| Crystal | Functional | Adsorption energy of the last O atoms added [eV] | Mean adsorption energy of oxygen [eV] |
|---|---|---|---|
| oxygen adsorbed on a single atomic layer of ruthenium on platinum (111) after a dose of 300 langmuir of O₂ at 450 kelvin | r2SCAN (VASP) | -2.17 | -2.73 |
| O/Ru(0001) after exposure to 30 L of O₂ at 400 K | the mean of r2SCAN and BEEF-vdW | -1.92 | -2.39 |
| O/W(110) after exposure to 10 L of O₂ at 450 K | BEEF-vdW (VASP) | -3.60 | -3.87 |